| compound | space group | case | theory | computed electronic band gap [eV] |
|---|---|---|---|---|
| N$_4$Sc$_2$SnZn | Pm, no. 6 | - | HSE | 2.01 |
| Al$_4$CuInO$_8$ | R3m, no. 160 | on the lattice of CuAl4GaO8 | GGA-PBEsol | 0.55 |